crystal	symmetry	functional	remark	σ/τ in the direction of maximum conductivity at zero doping and T = 600 K [×10¹⁸ per Ω m s]	σ/τ in the direction of maximum conductivity at zero doping and T = 900 K [×10¹⁸ per Ω m s]	σ/τ (no doping, second principal direction, T = 600 K) [×10¹⁸ per Ω m s]	σ/τ (no doping, second principal direction, T = 900 K) [×10¹⁸ per Ω m s]	lowest principal conductivity over scattering time at 600 K without doping [×10¹⁸ per Ω m s]	lowest principal conductivity over scattering time at 900 K without doping [×10¹⁸ per Ω m s]
GeAsSe	C2/m	r2SCAN+SOC	The undoped crystal's own electrons and holes change the coefficient by 10 μV/K or more up to 10¹⁸ per cm³ at 600 K and up to 10¹⁹ at 900 K, and the second set's often at heavier doping and lower temperature too. Those values, of which some even have their sign reversed, hang on the gap, and on giving electrons and holes the same relaxation time. r2SCAN usually makes a gap too narrow. HSE06 gives these bands a gap of 1.06 eV	0.047	0.72	0.018	0.28	0.0062	0.087